Calculated properties

(101) face of α-cristobalite (SiO2) bearing 4.9 single silanols (≡Si–OH) per square nanometre, reaction O-H* + SiH3(NMe2) → O-SiH3* + HNMe2 (first ligand exchange), computational cell spanning 1.63 nm^2 / r²SCAN+rVV10 / length of the new Si-O bond in the product: 1.64 Å